Computed values

According to r2SCAN, LaRhPt in Imma has a ⟨V_Bader⟩(La) of 19.5 Å3, a ⟨V_Bader⟩(Rh) of 18.1 Å3 and a ⟨V_Bader⟩(Pt) of 20.2 Å3. At the r2SCAN+rVV10 level, Sb3SnY4 in Pm-3m, #221 shows a ⟨V_Bader⟩(Y) of 17.1 Å3, a ⟨V_Bader⟩(Sn) of 41.8 Å3 and a ⟨V_Bader⟩(Sb) of 42.2 Å3. According to r2SCAN, In9Sr5 in R-3m, #166 has a ⟨V_Bader⟩(Sr) of 22.6 Å3 and a ⟨V_Bader⟩(In) of 34.5 Å3. According to r2SCAN, Y2MgFe2 in P4/mbm has a ⟨V_Bader⟩(Y) of 18.0 Å3, a ⟨V_Bader⟩(Mg) of 12.1 Å3 and a ⟨V_Bader⟩(Fe) of 30.7 Å3.